{"compound": "monoclinic scandium hafnium zirconium nitride (ScHf2Zr3N6)", "space_group": "C2/m", "system": "(010)-oriented surface, d_slab = 4.8 Å", "method": "r2SCAN", "electron work function [eV]": 3.29}
{"compound": "tetragonal Ni7Al intermetallic", "space_group": "I4/mmm", "system": "(100)-oriented surface, d_slab = 7.0 Å", "method": "HSE06", "remark": "doubtful: the cells may be in different spin or electronic states, so their differences needn't come from the stated change", "electron work function [eV]": 4.49}
{"compound": "RhCo", "space_group": "I41/amd", "system": "(110) surface, 9.0 Å film", "method": "r2SCAN", "electron work function [eV]": 4.44}
{"compound": "CaGe3", "system": "(101) film, about 13 Å thick, with Si for the outermost Ge", "method": "HSE12s", "electron work function [eV]": 4.19}
{"compound": "tetragonal Ti3MoCu2 intermetallic", "space_group": "P4/mmm", "system": "(110)-oriented surface, d_slab = 6.7 Å", "method": "LDA", "electron work function [eV]": 4.59}
{"compound": "Ni3AgSn2Sb", "space_group": "Cm", "system": "(010) surface, 6.2 Å film", "method": "GAM", "electron work function [eV]": 4.16}
{"compound": "tetragonal calcium rhodium cobalt phosphide (CaRhCoP2)", "space_group": "I-4m2", "system": "(100)-oriented surface, d_slab = 7.8 Å", "method": "r2SCAN", "electron work function [eV]": 4.18}
{"compound": "tetragonal Nb2Ir2In intermetallic", "space_group": "P4/mbm", "system": "(100)-oriented surface, d_slab = 11.5 Å", "method": "HSE06", "electron work function [eV]": 4.16}
{"compound": "monoclinic Sc6AsS5(010) surface", "space_group": "C2/m", "system": "d_slab = 16.5 Å", "method": "r2SCAN+rVV10", "electron work function [eV]": 2.93}
{"compound": "tetragonal RhGa4 intermetallic", "space_group": "P-42_1c", "system": "(001)-oriented surface, d_slab = 9.7 Å", "method": "BLYP", "electron work function [eV]": 3.87}
{"compound": "BaMgAu", "space_group": "P4/nmm", "system": "(101) surface, 4.0 Å film", "method": "WC", "electron work function [eV]": 3.10}
{"compound": "In3Se4", "system": "sheet", "method": "SCAN+rVV10", "remark": "doubtful", "electron work function [eV]": 5.17}
{"compound": "trigonal AuNiBi2 intermetallic", "space_group": "P-3m1", "system": "(10-10)-oriented surface, d_slab = 11.3 Å", "method": "r2SCAN", "electron work function [eV]": 4.19}
{"compound": "cubic HfFePtAl intermetallic", "space_group": "F-43m", "system": "(110)-oriented surface, d_slab = 6.6 Å", "method": "HSE06", "electron work function [eV]": 4.48}
{"compound": "Pt5PdCu6", "space_group": "P2/m", "system": "(001) surface, 6.5 Å film", "method": "LDA", "electron work function [eV]": 5.77}
{"compound": "TaRh intermetallic", "system": "(001)-cut slab, ~11 Å slab cut parallel to {0001} of the hexagonal parent structure, with Cu occupying the outermost Rh sites", "method": "PBEsol", "electron work function [eV]": 4.65}
{"compound": "hexagonal vanadium cobalt silicide (VCoSi)", "space_group": "P6_3mc", "system": "(11-20)-oriented surface, d_slab = 7.7 Å", "method": "optB88-vdW", "electron work function [eV]": 4.69}
{"compound": "Nb3WMo6", "space_group": "P21/m", "system": "(010) surface, 6.7 Å film", "method": "HSE12s", "electron work function [eV]": 4.70}
{"compound": "tetragonal copper phosphide (Cu2P)", "space_group": "P4/nmm", "system": "(101)-oriented surface, d_slab = 12.2 Å", "method": "vdW-DF-C09", "electron work function [eV]": 4.72}
{"compound": "Si2Te", "space_group": "Cmcm", "system": "sheet, 2 layers", "method": "r2SCAN+rVV10", "electron work function [eV]": 4.14}
{"compound": "khatyrkite (CuAl2)", "system": "(101)-oriented surface, d_slab = 7.5 Å", "method": "r2SCAN", "electron work function [eV]": 4.60}
{"compound": "tetragonal Fe2Co2Ni intermetallic", "space_group": "I4mm", "system": "(100)-oriented surface, d_slab = 7.4 Å", "method": "PBEsol", "electron work function [eV]": 4.37}
{"compound": "orthorhombic Mg4YAg intermetallic", "space_group": "Pmma", "system": "(001)-oriented surface, d_slab = 22.9 Å", "method": "LDA", "electron work function [eV]": 2.91}
{"compound": "tetragonal NbRh8 intermetallic", "space_group": "I4/mmm", "system": "(110)-oriented surface, d_slab = 11.4 Å", "method": "r2SCAN", "electron work function [eV]": 4.77}
{"compound": "SnTaSSe3", "system": "Bi_Se (next to 1 Sn and 2 Ta) in a sheet, 16.7% Bi substitution", "method": "HSE06", "remark": "doubtful", "electron work function [eV]": 5.11}
{"compound": "tetragonal MgY2Sc intermetallic", "space_group": "P4/mmm", "system": "(110)-oriented surface, d_slab = 12.4 Å", "method": "PBEsol", "electron work function [eV]": 3.11}
{"compound": "trigonal Pt3Cu2 intermetallic", "space_group": "P-3m1", "system": "(10-10)-oriented surface, d_slab = 4.7 Å", "method": "HISS", "electron work function [eV]": 5.32}
{"compound": "rhombohedral RuPt2Au intermetallic", "space_group": "R-3m", "system": "(11-20)-oriented surface, d_slab = 8.3 Å", "method": "SOGGA", "electron work function [eV]": 5.08}
{"compound": "TiHf4SSe9", "system": "Va_Hf^{0} (site 1 of 4) in a sheet, 30-atom simulation cell", "method": "LDA", "remark": "doubtful", "electron work function [eV]": 5.96}
{"compound": "cubic TiFe2Rh intermetallic", "space_group": "F-43m", "system": "(110)-oriented surface, d_slab = 4.2 Å", "method": "vdW-DF", "remark": "doubtful", "electron work function [eV]": 4.10}
{"compound": "Ir2Rh", "space_group": "Immm", "system": "(001) surface, 4.0 Å film", "method": "r2SCAN+SOC", "electron work function [eV]": 4.92}
{"compound": "rhodium palladium arsenide (RhPdAs)", "system": "(10-10)-cut slab, thickness ≈ 11 Å, indices referred to the ordered cell", "method": "HSE06", "electron work function [eV]": 4.70}